According to RPBE//r²SCAN+rVV10, the etch step (*O)2Si(OH)2 + H2O(g) + NH3(g) → (*O)Si(OH)3 + *OH + NH3(g) (H2O breaking the Si-O back bond, with NH3 as the proton's relay; once the site has reacted with 1 H2O) on SiO2(101) surface in the α-cristobalite phase with a silanol number of 4.9 OH/nm² (single silanols) (1.63 nm² cell) (remark: r2SCAN+rVV10 missed its lab check on barriers; a higher saddle may lie on the way; the saddle covers only a later part of the step) has an activation energy E_a with respect to the adsorbed reactant state of 1.17 eV and a relative TS energy (separated reactants = 0) of 0.48 eV.
At the optB88-vdW//r²SCAN+rVV10 level, the reaction Ru(acac)2(CO)2 → Ru(acac)(CO)2* + acac* (Ru(acac)2(CO)2 = bis(acetylacetonato)dicarbonylruthenium) on amorphous WO3 with 4.1 OH per nm² (a model of tungsten's native oxide) (1.46 nm² cell) (remark: r2SCAN+rVV10 missed its lab check on barriers; one patch of a glass that a learned potential made) shows a reaction barrier from the adsorbed state of 2.29 eV and an E_TS − E(separated reactants) of 0.80 eV.
According to ωB97M-V//r²SCAN+rVV10, the reaction Si-H* + InMe3 → Si-InMe2* + CH4 (ligand exchange on a hydrogen-ended surface) on Si(100)-(2×1), with one H on each dimer atom (1.18 nm² cell) (remark: not checked against measurements) has an energy barrier measured from the adsorbed state of 1.37 eV, a saddle-point energy relative to the separated reactants of 0.84 eV, a reverse reaction barrier relative to the adsorbed product state of 2.23 eV and an overall reaction barrier, maximum energy rise from any state to a subsequent state, including product desorption of 1.37 eV.
At the HSE06-D3(BJ)//r²SCAN+rVV10 level, the reaction C2H5S* → C2H4 + S* + H* at a full inhibitor layer of ethanethiol (bound by EtSH + OH* → C2H5S* + H2O; 3.3 per nm²) on a-HfO2 (6.7 OH/nm²) (1.19 nm² cell) (remark: r2SCAN+rVV10 missed its lab check on layers' densities and losses; one patch of a glass that a learned potential made; the reference surface relaxed to a lower form) shows an activation energy (E_act) of 2.18 eV, a reaction energy before product desorption of 1.32 eV, a reaction energy after desorption of the gaseous product of 1.82 eV and a byproduct desorption energy, E_des of 0.50 eV.
At the r²SCAN+rVV10 level, the reaction [C4H10O3P]H* + MoOCl4 → [C4H10O3P]MoOCl3* + HCl at a full inhibitor layer of butylphosphonic acid (bound by BuPO3H2 → PC4H10O3* + ½ H2; 5.4 per nm²) on bare (110) face of tungsten (1.48 nm² cell) (remark: not checked against measurements; from a constrained structure, not a true saddle; its electronic state is in doubt; the adsorbed precursor is ionized, so this holds only at about one per cell) shows a reaction barrier from the adsorbed state of 3.30 eV.
According to RPBE//r²SCAN+rVV10, the reaction SiH2* → SiH* + H* (decomposition of an adsorbed fragment; the group's H moves to a surface Si atom that is two bonds from its site) bridging the two atoms of one dimer (Si and Si) on otherwise clean Si0.5Ge0.5(001)-2×1, strained to the lattice of Si (−2.0%) (2.36 nm² cell) (remark: r2SCAN+rVV10 missed its lab check on barriers; one random arrangement of the alloy) has a forward reaction barrier, E_a,fwd of 1.09 eV and an activation energy of the reverse reaction of 0.92 eV.
According to r²SCAN on r²SCAN+rVV10 geometries, the reaction B-N + NH3 → B-NH2 + H-N of one molecule with one B-N bond in amorphous sp²-bonded BN (at one 1.47 Å bond picked as typical, with the attacked B bonded to 3 N, and the leaving N to 3 B at angles of 110° and 122° to the bond) (remark: barely checked against measurements; the glass is a bond-switching model; other bonds change too; probably about 0.2 eV too low, to judge by coupled cluster on molecules; includes the molecule's move from another atom, where it may react more easily; the attacked bond doesn't fully break) has a barrier to reaction from the molecule's energetically most favourable state beside the bond of 2.25 eV.
At the optB88-vdW//r²SCAN+rVV10 level, the reaction Ru(EtCp)* + H2 → RuH(EtCp)* + H* (with that H on an atom that held the fragment) on β-Si3N4(0001) with 6.0 OH and 6.0 NH per nm², carrying the product of O-H* + Ru(EtCp)2 → O-Ru(EtCp)* + EtCpH (1.50 nm² cell) (remark: not checked against measurements; includes a rearrangement of the surface; the slab has a lower form) shows a reaction barrier from the adsorbed state of 1.06 eV.